Simulation summary

## reactant complex of the gas-phase abstraction Rh(EtCp)(chd) + F → Rh(cyclo[CH2CHCHCHCHCH])(EtCp) + HF, doublet; chd: 1,3-cyclohexadiene
ωB97X-D3(BJ) results
C-H distance (bond that the reaction breaks): 1.10 Å
C-H Mayer bond order (bond that the reaction breaks): 0.91
F-H distance (bond that the reaction forms): 2.18 Å
F-H Mayer bond order (bond that the reaction forms): 0.00